Calculated properties

optB88-vdW//rev-vdW-DF2 gives SiH2I2* dissociation to SiH2I* + I* over Si-precovered, Si-terminated TaSi2(10-12) (11.8 adatoms/nm²) (1.53 nm² cell) (remark: the same calculation in rev-vdW-DF2 missed its lab check on clean surfaces' barriers; it binds differently on the clean surface) a transition-state energy relative to that on the clean surface, both referenced to the gas phase of 0.41 eV.